First-principles data

Compound; Symmetry; Theory; Result
KAgTeCl6; P312, #149; r²SCAN+rVV10; "in-plane electron effective mass m*ab 2.6 mₑ; effective electron mass in the c direction 1.3 mₑ"
SmTbCF2; P3m1, #156; r2SCAN meta-GGA; "in-plane electron effective mass m*ab 0.48 mₑ; effective electron mass in the c direction 0.84 mₑ"
KBe2(BO3)F2; R-3c, #167; r2SCAN meta-GGA; "in-plane electron effective mass m*ab 0.64 mₑ; effective electron mass in the c direction 0.51 mₑ"
Ti2PdPtGe2; Pm, #6; r2SCAN meta-GGA; "effective mass of electrons at an angle of 3° to the normal of the (100) plane 1.3 mₑ; electron effective mass along [010] 1.6 mₑ; effective mass of electrons at an angle of 3° to the crystallographic c axis 2.5 mₑ"
Ba3NbAs3O; Pnma, #62; r²SCAN+rVV10; "electron mass parallel to the a-axis 1.0 mₑ; electron effective mass along [010] 1.1 mₑ; effective electron mass in the c direction 1.4 mₑ"
C3H16As2N2O8; C2/c, #15; r²SCAN+rVV10; "electron effective mass along [010] 0.70 mₑ; effective mass of electrons at an angle of 11° to the normal of the (100) plane 0.73 mₑ; effective mass of electrons at an angle of 11° to the crystallographic c axis 1.2 mₑ"
ordered Ba0.5Sr0.5La2O4; Pmc21, #26; r2SCAN meta-GGA; "electron mass parallel to the a-axis 0.85 mₑ; electron effective mass along [010] 1.1 mₑ; effective electron mass in the c direction 1.4 mₑ"
YCrTeO6; P-31c, #163; r²SCAN+U; "in-plane electron effective mass m*ab 1.2 mₑ; effective electron mass in the c direction 1.4 mₑ"
Ba2P6O17; P21, #4; r2SCAN meta-GGA; "electron effective mass along [010] 0.52 mₑ; conduction-band effective mass at 13° from the a axis 0.53 mₑ; effective electron mass at 13° to the ab-plane normal 0.54 mₑ"
Na2UBr6; P-3m1, #164; r²SCAN+U; effective electron mass in the c direction 33 mₑ
Ra2CaTe3; P-3m1, #164; r²SCAN+rVV10; "in-plane electron effective mass m*ab 0.40 mₑ; effective electron mass in the c direction 0.38 mₑ"
RbLi2PbF5; P4/mmm, #123; r2SCAN meta-GGA; "in-plane electron effective mass m*ab 1.0 mₑ; effective electron mass in the c direction 18 mₑ"
K2ZnMnCl6; R-3, #148; r²SCAN+U; "in-plane electron effective mass m*ab 0.46 mₑ; effective electron mass in the c direction 0.40 mₑ"
Er2CF2; P-3m1, #164; r2SCAN meta-GGA; "in-plane electron effective mass m*ab 0.45 mₑ; effective electron mass in the c direction 0.86 mₑ"
C19H13N; C2/c, #15; r²SCAN+rVV10; "conduction-band effective mass at 2° from the a axis 1.5 mₑ; effective electron mass at 2° to the ab-plane normal 8.1 mₑ"
HgSiF6; R-3, #148; r2SCAN meta-GGA; "in-plane electron effective mass m*ab 0.74 mₑ; effective electron mass in the c direction 0.67 mₑ"